At the perturbation theory (r2SCAN) level, Na2Ga2GeS6 (Fdd2) shows a high-frequency dielectric constant used as input to AMSET of 4.4.
According to DFT-r2SCAN, a Mg$_2$ZnSeS$_2$(110) slab (Cmc2$_1$) has an ionisation energy of 6.65 eV.
At the DFT-PBEsol level, tantalum diantimonide (TaSb$_2$) (C2/m) shows an electrical resistivity due to phonon scattering at 300 K along the least resistive direction of 39.34 μΩ cm, a maximum-to-minimum directional resistivity ratio of 1.54, an electron-phonon resistivity at 77 K in the Ziman approximation of 7.70 μΩ cm, a temperature coefficient of the phonon-limited resistivity at 300 K of 0.355 % per K, a τ$_{Drude}$(300 K) of 44.3 fs and a plasma frequency (PBEsol) of 1.57 eV.
According to DFT-r2SCAN, Ba$_3$LaTl$_4$ (P4/mmm) has a B$_0$ of 30 GPa.
At the DFT-r2SCAN level, W$_5$Ge$_3$ (I4/mcm) shows a magnetic moment per atom of 0.00 μB per atom.
At the DFT-r2SCAN level, a Ti$_3$N(11-26) slab (R-3c) shows an electron work function of 3.32 eV.
According to vdW-DF-cx, Ge2AsS2 (C2/m) has a density ρ of 4.33 g/cc, an E$_{hull}$ (compound itself excluded from the hull) of 134 meV/atom and an electronic density of states at the Fermi level N(E$_F$) of 0.29 per eV per atom.
According to DD-r2SCANH with spin-orbit coupling, TlZnAsO4 (P21) has a computed VBM–CBM gap of 5.68 eV.
At the DFT-r2SCAN level, YCu6In6 (Immm) shows a twice the first moment of the Eliashberg function α²F(ω) of 45.2 meV² and a r2SCAN logarithmically averaged phonon energy ħω_log, with the spin-orbit coupling correction if any of 12.3 meV.
At the DFT-r2SCAN level, K3GaTe3 (P21/c) shows a r2SCAN high-frequency relative permittivity of 4.25.
According to DFT-r2SCAN, Sc$_3$ZnN (Pm-3m) has a density ρ of 4.21 g/cc, an E$_{hull}$ (compound itself excluded from the hull) of 11 meV/atom, an E$_{coh}$ per atom of 4.77 eV atom⁻¹ and an electronic density of states at the Fermi level N(E$_F$) of 0.23 per eV per atom.
According to DD-RSH-CAM, tetrasodium silicate (Na$_4$SiO$_4$) (P-1) has a computed VBM–CBM gap of 7.88 eV.
According to r2SCAN+rVV10, a Pd$_5$Te$_6$(021) slab (C2/m) has an electron work function of 4.73 eV.
At the DFT-r2SCAN level, the (102) surface of Rh3ZnAl2 (P4/mmm) shows an electron work function of 4.53 eV.
According to DFT-r2SCAN, a Sc$_2$Pt(201) slab (Pnma) has an electron work function of 3.08 eV.
According to the Boltzmann equation for a metal (r2SCAN, scaled by Ziman's formula, with PBEsol's spin-orbit correction), Sc$_4$SbTe$_4$ (C2/m) has a phonon-limited resistivity at 77 K from the Ziman formula (r2SCAN, including any spin-orbit correction) of 5.51 μΩ cm.
At the Boltzmann equation in r2SCAN level, stannite CuZn$_2$GaSe$_4$ shows an off-diagonal fraction κ$_{OD}$/κ$_L$ at 300 K (BTE, r2SCAN) of 2.00 %, a lattice thermal conductivity anisotropy ratio κ$_{max}$/κ$_{min}$ at 300 K (BTE, r2SCAN) of 1.08, a r2SCAN BTE phonon thermal conductivity κ$_{ph}$ in the direction of poorest heat conduction at 300 K of 9.17 W/(m·K), a r2SCAN BTE mode-averaged phonon linewidth normalized by frequency at 300 K of 1.40 % and a κ$_l$,avg at T = 300 K (r²SCAN) of 9.42 W/(m·K).
According to DFT-r2SCAN, Nb4AlC2 (P63/mmc) has a modulus of rigidity of 120 GPa and a modulus of elasticity in tension of 301 GPa.
According to DFT-r2SCAN, Sc$_3$ZrO (R3m) has a density ρ of 4.24 g/cc, an E$_{hull}$ (compound itself excluded from the hull) of 71 meV/atom, an E$_{coh}$ per atom of 5.34 eV atom⁻¹ and an electronic density of states at the Fermi level N(E$_F$) of 0.79 per eV per atom.
According to DFT-HSE06, In$_2$Te$_2$S (Cc) has a computed VBM–CBM gap of 2.01 eV.
At the DFT-HSE06 level, BaCa$_2$O$_3$ (P-3m1) shows a computed minimum vertical gap between the valence and conduction bands of 4.07 eV and a computed energy gap including spin-orbit interaction of 3.85 eV.
At the r2SCAN+rVV10 level, Na2Cu2HfS4 (C2/m) shows a B$_0$ of 58 GPa.
According to DFT-PBEsol, a Ti$_5$Nb$_3$(001) slab (P4/mmm) has a surface energy γ of 1.78 J m⁻².
According to r2SCAN, with independent particles, BaLaO (P4/nmm) has a thin-film extinction coefficient (k) at λ = 365 nm of 0.99 and a n$_{film}$(365 nm) of 1.18.